CrCu3 [Pmmn], -1% biaxial strain in the (001) plane by r²SCAN => total magnetic moment per atom 0.00 Bohr magnetons per atom
ordered Mg0.125Cd0.5Zn0.375Se [P3m1] by HSE => volume per atom 26.4 Å³ per atom
Ti4GeSe10 [P-3m1] by MGGAC => DOS within ~0.4 eV of EF 0.192 states/eV per atom
CoPt4Ge3 [I4/mmm] by HSE (remark: doubtful: it includes the strain energy of another functional's geometry) => enthalpy of formation -0.30 eV atom⁻¹